Computed values

Formula & Space group & Case & Functional & Volume per atom [Å³/atom] \\
\hline
B$_2$CSe & I$\bar{4}$2d, tetragonal & - & HSE06 & 10 \\
C$_2$H$_3$AuClN & P2$_1$/m, monoclinic & P = 0.5 GPa & r2SCAN+D3(BJ) & 13 \\